DFT (r2SCAN) gives vanadium incorporated on the Cu sublattice in stannite-type Cu₂HgSnTe₄ (1 in 8) (remark: doubtful) a substitution energy E$_{sub}$ of 0.4 eV.
DFT (r2SCAN) gives the (1 0 0) NbWMo$_{3}$ surface (No. 107) (11.1 Å thick layer) an E$_{surf}$ of 3.6 J m-2.
DFT (r2SCAN) gives a neutral Ti vacancy in TiRuAl5 (P4/mmm) (28-atom cell) an average outward relaxation of the first-neighbor shell around the defect of -0.014 angstrom and a maximum change in position of a host atom of 0.041 angstrom.
DFT (r2SCAN) gives a two-dimensional structure of ordered PtS$_{0.5}$Se$_{1.5}$ an ionisation energy of 6.1 eV.
r2SCAN+D3(BJ) predicts that silver bismuth ditelluride (No. 166) has a DOS near E$_{F}$ (about ±0.4 eV) of 0.153 states/eV per atom.
DFT (PBEsol) predicts that the (1 0 0) ordered In$_{0.2}$Al$_{0.8}$Sb surface (No. 119) (4.4 Å thick layer) has an E$_{surf}$ of 0.5 J m-2.
hybrid DFT (HSE06) gives Zn$_{3}$SiGe$_{2}$P$_{6}$ (No. 5) a bulk modulus of 87 GPa.
DFT (LDA) predicts that the (0 1 0) RhCoCuAl$_{3}$ surface (No. 38) (10.4 Å thick layer) has a work function of 4.8 eV.